Simulation summary

formula & case & method & remark & mean Mg polar displacement ⟨u_a⟩ [angstrom] & average polar displacement of Mg along b [angstrom] & average polar displacement of Mg along c [angstrom] & ionic polarisation using formal charges [μC/cm²] \\
\hline
rocksalt MgO with 2 Mg replaced by Be in a supercell of 16 formula units & one quasi-random cell, (111) film at -2% biaxial strain, space group P1, pseudocubic axes a ≤ b ≤ c & PBEsol & not checked against measurements; includes local shifts around the defects & 0.024 & 0.024 & 0.008 & 17.1 \\
rocksalt MgO with 1 Mg replaced by Be in a supercell of 16 formula units & (111) film at -2% biaxial strain, space group Cm, pseudocubic axes a ≤ b ≤ c & PBEsol & not checked against measurements; includes local shifts around the defects & 0.015 & 0.015 & 0.015 & 10.1 \\